DFT results

| formula | space group | case | method | remark | result |
|---|---|---|---|---|---|
| ordered Zn0.5Cd0.5Se0.25Te0.75 | Amm2 | - | DFT (r2SCAN) | - | reciprocal of the direction-averaged inverse hole effective mass 0.216 m_0; median optical transition energy 4.807 eV |
| Pb2BiNbO6 | C2/m | - | LMBJ | - | reciprocal of the direction-averaged inverse hole effective mass 0.526 m_0 |
| AsBaCdF | P4/nmm | +1.5% uniaxial strain along [001], other dimensions held | DFT-PBEsol | - | reciprocal of the direction-averaged inverse hole effective mass 0.340 m_0; strain-induced change in total energy 0.935 meV per atom; uniaxial stress σ (positive in tension) 0.903 GPa |
| BrI2NbO | C2/m | - | mBEEF | - | reciprocal of the direction-averaged inverse hole effective mass 1.158 m_0 |
| Ag3RbS2 | C2/m | - | DFT-PBEsol | doubtful: the gap is so narrow that the bands may be inverted | reciprocal of the direction-averaged inverse hole effective mass 0.734 m_0 |
| ordered Cs0.25Rb0.25K0.5SrBi | I4mm | +1.6% biaxial strain in the (001) plane | WC | - | reciprocal of the direction-averaged inverse hole effective mass 0.679 m_0; median optical transition energy 2.823 eV; strain-induced change in total energy 1.318 meV per atom; ⟨σ∥⟩ (tension positive) 0.307 GPa |
| O10Sn3Sr4 | I4/mmm | +2.4% biaxial strain in the (100) plane, other dimensions held | DFT-PBEsol | - | reciprocal of the direction-averaged inverse hole effective mass 1.256 m_0; ⟨σ∥⟩ (tension positive) 7.204 GPa |
| CaO4Si4 | I41/amd | - | DFT (LDA) | - | reciprocal of the direction-averaged inverse hole effective mass 0.887 m_0 |